{"formula": "Si₂Ge₃C", "sg": "Imm2", "xc": "optB88-vdW", "remark": "doubtful: it includes the strain energy of another functional's geometry", "Si₅C–Ge₅C mixing energy (Imm2 endmembers as reference) [meV atom⁻¹]": 75.36}